{"formula": "V8Sn", "sg": "I4/mmm", "case": "(101) surface, 5.8 Å film", "xc": "r2SCAN+SOC", "DOS near EF (about ±0.2 eV) [states/eV per atom]": 1.295}
{"formula": "BaRu2Ge2(0 1 0) surface", "sg": "Fddd", "case": "13.1 Å thin film", "xc": "HSE06", "calculated VBM–CBM gap [eV]": 0.00}
{"formula": "PdSnSe4", "case": "neutral Se-on-Sn antisite in a sheet, 36-atom cell", "xc": "PBEsol", "electron affinity (EA) [eV]": 5.04}
{"formula": "silicon(IV) oxide", "sg": "P6322", "case": "O-site Br (BrO) (site 1 of 2), substituted fraction x = 1/24", "xc": "PBEsol", "ΔE_sub [eV]": 5.46}
{"formula": "MgAlGaHfO6", "sg": "R3", "xc": "HSE06", "crystallographic density Dx [g/cc]": 6.513, "mean nearest-neighbor separation [Å]": 1.928, "cell parameter a [Å]": 5.077, "c-axis length [Å]": 13.55, "mean interatomic distance between gallium and its 6 nearest neighbouring atoms [Å]": 2.011, "mean interatomic distance between aluminum and its 6 nearest neighbouring atoms [Å]": 1.939}
{"formula": "hexagonal perovskite Ba5Ta4O15", "case": "O-site P (PO) (site 1 of 3), substituted fraction x = 1/15", "expt.": "undoped Ba5Ta4O15 (layered perovskite type, P-3m1): band gap = 3.9 eV (powder)", "xc": "revPBE0", "remark": "doubtful", "calculated largest energy gap near the Fermi level [eV]": 1.160, "total magnetic moment per cell [μB]": 0.500, "maximum local spin moment [μB]": 0.274}
{"formula": "Cs3CdBr5", "sg": "I4/mcm", "case": "Ga substituting for Cd, 1 in 4", "xc": "PBEsol", "total magnetic moment per cell [μB]": 1, "maximum local spin moment [μB]": 0.295}
{"formula": "Pt2CoAl3", "sg": "P4/mmm", "xc": "r2SCAN", "reflectance at 589 nm [%]": 45.70, "refractive index at 589 nm": 2.911, "extinction coefficient at 589 nm": 2.480, "refractive index at 193 nm": 2.306, "extinction coefficient at 193 nm": 1.784}
{"formula": "SnMoSe4", "sg": "Cm", "case": "freestanding sheet, 1-layer", "xc": "HSE06", "remark": "doubtful: it includes the strain energy of another functional's geometry", "heat of formation [eV/atom]": -0.24}
{"formula": "InGa3PAs3", "sg": "R3m", "case": "neutral As antisite on the P site (AsP), 32 atoms per supercell, pure elements as reference", "xc": "PET-OMAD-S (machine-learned potential)", "formation energy E_f [eV]": 0.03}
{"formula": "TiV4Cr", "sg": "C2/m", "case": "neutral interstitial C atom (C_{i}), 24 atoms per supercell, pure elements as reference", "xc": "PET-OMat-S (machine-learned potential)", "remark": "doubtful", "formation energy E_f [eV]": -1.35}
{"formula": "stannite Cu2HgSnSe4", "sg": "I-42m", "case": "Cu-site Cr (CrCu), substituted fraction x = 1/8", "xc": "PBEsol", "ΔE_sub [eV]": 0.88}
{"formula": "Hf3Ir2Au3", "sg": "P-62m", "case": "neutral Ir vacancy, 24-atom cell", "xc": "r2SCAN", "DOS near EF (about ±0.4 eV) [states/eV per atom]": 0.517}
{"formula": "Nb2MoVS8", "sg": "Pmm2", "case": "neutral Mo antisite on the Nb site (Mo_{Nb}) (site 1 of 2), periodic cell with 24 atoms", "xc": "rVV10", "DOS near EF (about ±0.4 eV) [states/eV per atom]": 0.393, "spin polarization near the Fermi level [%]": -19.30, "total magnetic moment per cell [μB]": 3.489, "maximum local spin moment [μB]": 1.018}
{"formula": "tetragonal strontium hafnium oxide", "case": "O-site H (HO) (6-fold site), substituted fraction x = 1/18", "expt.": "undoped SrHfO3 (cubic perovskite, Pm-3m): band gap = 6.1 eV", "xc": "r2SCAN", "remark": "doubtful: the moment doesn't fit the electron count, so bands are partly filled on this k-mesh", "calculated largest energy gap near the Fermi level [eV]": 4.468, "calculated HOMO-LUMO gap [eV]": 0.000}
{"formula": "PuOsB4", "sg": "Cmmm", "case": "(010) surface, 9.4 Å film", "xc": "PBEsol", "remark": "not the ground state", "workfunction [eV]": 3.17}